[RPBE//r²SCAN+rVV10] H-covered (000-1) face of 4H-SiC, neutral N atom on C's site, A = 0.98 nm² per surface cell (remark: r2SCAN+rVV10 missed its lab check): seg. energy (5th → 3rd atomic plane, negative if the 3rd is preferred) = 0.12 eV, segregation energy from the fifth atomic layer to the top atomic layer, with that site's H gone to the gas as ½ H2 (negative if favourable) = -1.50 eV